{"formula": "dissociation of adsorbed CH2C into adsorbed CHC and H on the Al/Sc-terminated Al3Sc(111) surface", "xc": "harmonic transition-state theory on r2SCAN+rVV10//rev-vdW-DF2", "remark": "the same calculation in rev-vdW-DF2 missed its lab check on barriers", "log10(k_1/s⁻¹), forward step, T = 200 °C": 3.8, "log10(k_1/s⁻¹), forward step, T = 300 °C": 5.4, "log10(k_1/s⁻¹), forward step, T = 400 °C": 6.6, "log10 of the reverse rate coefficient in s⁻¹ per surface site at 300 °C, for unit coverages of the reacting species": 5.0}
{"formula": "hydroxylated monoclinic HfO2(-111) with 2.3 terminal and 2.3 bridging OH/nm²", "case": "reaction O-H* + GaEt3 → O-GaEt2* + C2H6 (first ligand exchange), 1.31 nm² cell", "xc": "r2SCAN+rVV10", "remark": "not checked against measurements", "precursor-state adsorption energy before reaction (negative = bound) [eV]": -1.61, "reaction energy at the most stable site found, from separated reactants to separated products [eV]": -2.52}
{"formula": "polar orthorhombic (Pca21) HfO2 with Y on 6.25% of the cation sites and F on 3.12% of the anion sites", "case": "stress-free, one quasi-random Hf30Y2O62F2 cell, uniform polarization reversal with oxygen crossing the cation planes, through Pbcm", "xc": "r2SCAN+rVV10", "cell volume per cation at the saddle point [Å³]": 32.76, "theoretical band-gap energy (at the transition state) [eV]": 4.9}
{"formula": "gaseous RuH", "case": "name: ruthenium monohydride", "xc": "CCSD(T)//ωB97X-D3(BJ)", "remark": "not checked against measurements; not a one-electron transition, so may not be a spectrum's first strong band", "first vertical ionization energy [eV]": 8.16}